Fe3GaN(0001) slab (No. 166); r²SCAN; workfunction: 5.17 eV
Sc5Sb4Se(103) slab (No. 71); r²SCAN+rVV10; workfunction: 4.09 eV